## rubidium magnesium plutonium bromide (RbMgPuBr₆) [P3̄1c]
r2SCAN+rVV10 results
energy above hull: 50 meV/atom
cohesive energy: 3.55 eV/atom
density: 4.25 g/cm³
formation energy with spin-orbit coupling: -1.837 eV/atom

## KScGeTe3 [P21/m]
r2SCAN+rVV10 results
energy above hull: 12 meV/atom
cohesive energy: 3.79 eV/atom
density: 4.60 g/cm³
formation energy with spin-orbit coupling: -0.993 eV/atom